DFT (r2SCAN) run on MgZr2Ir2 (Immm) finished: bare Drude plasma energy = 4.11 eV, lowest principal unscreened plasma frequency = 3.37 eV, first (lowest) plasmon energy = 11.80 eV, solar absorptance αs (opaque) = 46 %, visible light transmittance of a 10 nm film = 31 %, hyperbolic bandwidth = 0.00 eV